hexagonal CrMoC₂ (space group P6₃/mmc, #194), -0.5% isotropic strain within the (0001) plane; PBEsol; computed electronic band gap: 0.00 eV
RbYCrO4 (space group P4/nmm); PBE+U; total magnetic moment per atom: 0.00 μB per atom